When gaseous TiI3⁺ (singlet, cation of: titanium triiodide) is calculated with ωB97X-D3(BJ), the Hirshfeld charge on the Ti atom is 0.49 e and the Hirshfeld charge on each I atom is 0.17 e.
We ran RPBE//r²SCAN+rVV10 on the reaction GeCl2(g) → GeCl2* (addition to dangling bonds; the Ge atom bridges the two sites) at two neighbouring atoms of a step's edge (bare Si and bare Si) on otherwise H-terminated Si(001)-(2×1) with nonrebonded SB steps (slab model with a 4.73 nm² lateral cell) (remark: not checked against measurements; its electronic state is in doubt; one of the step's bonds has already formed) and found that its adsorption energy before reaction (negative if bound) is -0.41 eV.
We ran r²SCAN on zinc diffusing interstitially in GaN (gallium(III) nitride) (path: the lowest for long-range travel within one plane, charge +2) (remark: not checked against measurements) and found that its migration barrier is 1.07 eV.
We ran r²SCAN on InP (F-43m) with C on 3.12% of the P sites (6.1×10²⁰ cm⁻³) (periodic array of neutral dopants, at the undoped r2SCAN+rVV10 lattice, no spin-orbit coupling) (remark: not checked against measurements) and found that its band velocity relative to the undoped band's (corrected for the array's band folding, at the Fermi surface) is 0.97, its spectral weight kept by the unfolded band (at the Fermi surface) is 98 %, its share of the band on C (at the Fermi surface) is 2.7 % and its share of the band on the replaced atom before doping (at the Fermi surface) is 2.3 %.
When the gas-phase dissociative electron attachment e⁻ + BCl(OEt) → B(OEt)⁻ (as loosely held pieces) + Cl is calculated with CCSD(T)//ωB97X-D3(BJ) (remark: not checked against measurements), the thermochemical threshold energy at 0 K is 2.21 eV.
We ran LAK on r²SCAN geometries on C2/m β-Ga₂O₃ with 4.17% In-for-Ga substitution (1.6×10²¹ dopants per cm³) (ordered array of neutral impurities, 6 nearest-neighbor O, pure host's r2SCAN lattice, local symmetry Cs, spin-orbit coupling neglected) (remark: not checked against measurements) and found that its band velocity relative to the undoped band's (corrected for the array's band folding, conduction band, at the level that one electron per dopant would reach) is 1, its spectral weight kept by the unfolded band (conduction band, at the level that one electron per dopant would reach) is 99 %, its share of the band on In (conduction band, at the level that one electron per dopant would reach) is 3.0 % and its share of the band on the replaced atom before doping (conduction band, at the level that one electron per dopant would reach) is 2.1 %.
We ran LDA on PBEsol geometries on random vacancies on the Si sublattice of NbSi₂ (niobium disilicide) (P6₂22, #180) (5.8 defects per 100 lattice sites, i.e. 9% of the Si sublattice) and found that its density of states at the Fermi level is 0.39 states/(eV atom).
When an inhibitor layer of benzaldehyde (bound by benzaldehyde → benzaldehyde*) on amorphous HfO2 with 6.7 OH per nm² (1.19 nm² cell) is calculated with r²SCAN+rVV10 (remark: this method missed its lab check on layers' densities and losses; one more molecule would fit; one patch of a glass that a learned potential made; this layer may not form), the saturation coverage (until sites run out or further molecules gain over 0.5 eV less than the first) is 0.8 molecules per nm².
We ran r²SCAN+rVV10//rev-vdW-DF2 on the reaction Ti(CH3)Cl* → Ti(CH3)* + Cl* on Si-terminated C54-TiSi2(111) (remark: the same calculation in rev-vdW-DF2 missed its lab check) and found that its activation barrier from the adsorbed reactant is 0.85 eV.
We ran r²SCAN+rVV10 on an inhibitor layer of aniline (bound by aniline + OH* → C6H6N* + H2O) on W native oxide, modeled as a-WO₃ with 4.1 OH/nm² (inhibitor coverage 0.7 nm⁻² (molecules), 1.46 nm² cell) (remark: one patch of a glass that a learned potential made; this layer may not form) and found that its mean length of the N-W bonds to the surface is 1.95 Å, its mean Bader charge of a molecule's largest adsorbed fragment is -0.23 e and its change in the cell's dipole moment from the uninhibited surface (positive if its positive end points outward) is 0.37 e Å.
We ran r²SCAN+rVV10 on the reaction N-AlCl2* + N2H4 → N-AlCl(NHNH2)* + HCl (co-reactant's ligand exchange; following N-H* + AlCl3 → N-AlCl2* + HCl; the grafted Al is bonded to one N and two NH2 of the surface) on NH₂/H-terminated AlN(101̄0), with one NH₂ per surface Al and one H per surface N (slab model with a 0.93 nm² lateral cell) (remark: not checked against measurements) and found that its adsorption energy before reaction (negative if bound) is -0.68 eV, its reaction energy (from the separated reactants to the separated products) is 1.28 eV, its reaction energy (from the separated reactants to the separated products, at the best site found) is 0.92 eV, its reaction energy (from the separated reactants to the adsorbed products, before desorption) is 0.01 eV and its desorption energy of the gaseous product is 1.27 eV.
When the gas-phase dissociative electron attachment e⁻ + C3H6 → allyl + H⁻ (parent molecule: propene, allyl: allyl radical) is calculated with B2GP-PLYP-D3(BJ)//ωB97X-D3(BJ) (remark: not checked against measurements), the thermochemical threshold energy at 0 K is 3.14 eV.
We ran r²SCAN+rVV10 on one Xe atom in hydrogenated amorphous silicon carbonitride (SiCN:H) with 21% H (modelled as Si46N32C26H28) (at one cell's lowest site, centred 1.7 Å from the nearest atom of the undisturbed glass, closest contact Xe to H 2.56 Å, at rest) (remark: the glass is a bond-switching model; bonds of the glass change; counted from a lower form of the glass) and found that its Bader charge of Xe is 0.04 e, its largest displacement of an atom of the glass is 3.26 Å and its strain energy of the glass is 0.04 eV.
We ran r²SCAN+rVV10 on the reaction TaCl5 → TaCl4* + Cl* at a full inhibitor layer of aniline (bound by aniline → C6H6N* + ½ H2; 2.6 per nm²) on bare Mo(110) surface (1.54 nm² of surface per supercell) (remark: not checked against measurements; an unconfirmed saddle; the inhibitors move aside, over an unknown barrier) and found that its transition-state energy (relative to the separated reactants) is 0.74 eV and its activation barrier (from the adsorbed state) is 1.83 eV.
When an In atom (bonded to 6 O at 2.12 to 2.28 Å) in a-In₂O₃ (quenched structure 4, no defects) is calculated with LAK on r²SCAN geometries (remark: such values missed their lab check, which had only other elements; a learned potential made the glass), the quadrupole coupling C_Q of ¹¹⁵In is -141 MHz.
We ran r²SCAN-D4//ωB97X-D3(BJ) on the precursor complex in the gas-phase ligand metathesis of InCl₃ with Al(C₂H₅)₃ giving In(C₂H₅)Cl₂ and Al(C₂H₅)₂Cl (2S+1 = 1) (remark: not checked against measurements) and found that its enthalpy at 298 K relative to the separated reactants is -60.5 kJ/mol.
When a neutral He atom interacting with a neutral Te atom in vacuum (lowest-energy state found, classical scattering from the repulsive branch, as a function of c.m. collision energy) is calculated with scalar-relativistic PBE0 (remark: not checked against measurements), the momentum-transfer cross section (at 100 eV) is 1.82 Å², the momentum-transfer cross section (at 300 eV) is 0.917 Å², the momentum-transfer cross section (at 1000 eV) is 0.369 Å² and the momentum-transfer cross section (at 3000 eV) is 0.137 Å².
When a Zn atom (bonded to 4 O; 3.83 Å from the defect) at an O vacancy holding one H (charge +1; as H on metal; the missing O was bonded to 3 In and 1 Zn; nearest metals Zn at 1.8 Å, In at 2.1 Å, In at 2.5 Å, In at 2.6 Å and Zn at 3.6 Å) in amorphous In-Ga-Zn oxide (In:Ga:Zn = 3:1:2) is calculated with r²SCAN (remark: not checked against measurements; a learned potential made the glass; without the cell's charged background, about 0.2 eV higher per unit of positive charge; with the core hole its sign may differ), the initial-state Zn 1s binding-energy shift (relative to its element's mean in the defect-free film) is 0.28 eV and the initial-state Zn 1s binding-energy shift (relative to the same atom without the defect) is 0.07 eV.
When a MoSe₂/WSe₂/MoSe₂ trilayer with AbA BcB CbC stacking (bottom to top) (site order bottom to top, uppercase = anion, coherently strained layers) is calculated with HSE06 on r²SCAN+rVV10 geometries (remark: not checked against measurements), the valence band maximum relative to the vacuum above (at Γ) is -5.386 eV, the share of the valence band maximum on layer 1 from the bottom is 16 %, the share of the valence band maximum on layer 2 from the bottom is 66 %, the share of the valence band maximum on layer 3 from the bottom is 18 %, the conduction band minimum relative to the vacuum above (at K) is -3.854 eV and the share of the conduction band minimum on layer 1 from the bottom is 100 %.
When gaseous Y(MeCp)2 (name: bis(methylcyclopentadienyl)yttrium) is calculated with ωB97M-V//ωB97X-D3(BJ) (remark: not checked against measurements; spin-contaminated), the vertical electron affinity is 0.14 eV, the adiabatic electron affinity is 0.28 eV and the anion vertical detachment energy is 0.29 eV.
We ran r²SCAN on r²SCAN+rVV10 geometries on reacted N2O (split into N2 (on Cu) and O (on Cu)) on pristine Cu(111) (areal coverage of 1.14 per square nanometer) (remark: other products may be lower) and found that its work function with the adsorbate is 4.87 eV.
When the (11-23)[1-100] symmetric tilt grain boundary in hcp Ti is calculated with r²SCAN (remark: this method missed its lab check; may depend on the cell's size), the grain boundary energy is 0.694 J/m² and the excess volume per area is 0.20 Å.
We ran PBEsol + Landauer transport on Mg on the Si site at the (110) twin boundary in MnP-type NiSi (2.94 at/nm² of solute) (remark: the same calculation in r2SCAN missed its lab check on pure metals' clean boundaries; may not be converged) and found that its specific resistance added to the clean boundary's is 0.42 fΩ m², its specific resistance is 1.56 fΩ m², its mean electron reflection probability is 49.1 % and its Landauer conductance per area is 0.3138 ×10¹⁵ S/m².
We ran harmonic transition-state theory on RPBE//rev-vdW-DF2 on MoF₅(a) → MoF₄(a) + F(a) on the Si-terminated (112) face of the tetragonal polymorph of MoSi₂ (remark: further bonds break past the saddle) and found that its log10 of the forward rate constant in s⁻¹ (200 °C) is 10.5, its log10 of the forward rate constant in s⁻¹ (300 °C) is 10.9, its log10 of the forward rate constant in s⁻¹ (400 °C) is 11.2, its log10 of the backward rate constant in s⁻¹ (300 °C, per site at unit coverages) is 1.0 and its log10 of the reaction probability per collision from the gas (300 °C) is 0.0.